Simulation summary

Crystal & System & Functional & Remark & Result \\
\hline
gas-phase dissociative electron attachment e⁻ + SiHMe → SiH + CH3⁻ & - & r²SCAN-D4//ωB97X-D3(BJ) & not checked against measurements & thermochemical threshold E$_{th}$(0 K) 3.03 eV \\
MnCl2(10-14) & reaction Mn* + 2 Cl* + Hacac(g) → Mn vacancy + MnCl(acac)(g) + HCl(g) at a top Mn atom (originally bonded to 5 Cl), 1.58 nm² cell & RPBE//r²SCAN+rVV10 & r2SCAN+rVV10 missed its lab check on which materials etch & ΔE$_{rxn}$ per atom removed (overall reaction) 1.11 eV \\